Compound, Case, Functional, Remark, Result
zinc-blende indium monophosphide, "Ag_{In}, charge state -2, free-carrier scattering neglected, defect concentration 1 × 10²⁰ cm⁻³", HSE06 (partly with r²SCAN force constants) + T-matrix and Boltzmann transport, the same calculation in r2SCAN missed its lab check on dopants that give free carriers; the change in the bonds probably reaches beyond the atoms calculated, average phonon-defect scattering rate at 0.5 THz due to the mass difference only 0.00017 ns⁻¹; average phonon-defect scattering rate at 1 THz due to the mass difference only 0.0038 ns⁻¹; average phonon-defect scattering rate at 1.5 THz due to the mass difference only 0.038 ns⁻¹; average phonon-defect scattering rate at 2 THz due to the mass difference only 0.33 ns⁻¹; average phonon-defect scattering rate at 3 THz due to the mass difference only 0.59 ns⁻¹
α-quartz silicon(IV) oxide, "Zn_{Si}, charge -1, spin 1/2, about C2 symmetry, nucleus: Si with 4 O at 1.60 to 1.61 Å, 4.1 Å from the atom with the most spin, mean of 2 alike", DD-PBE0 on HSE06 geometries, -, spin density integrated over the atom's Voronoi cell 0.000 electrons